Simulation summary

Task: estimate the r²SCAN result for Nb on Zr's site in monoclinic ZrO2 (space group P21/c) (net spin 1 μB at charge 0 and 2 μB at charge -1) (remark: from an extrapolated curve; such values missed their lab check).
Answer: relaxation energy (charge -1, from the geometry of charge 0) 0.64 eV and Huang Rhys factor (charge -1, from the geometry of charge 0) 11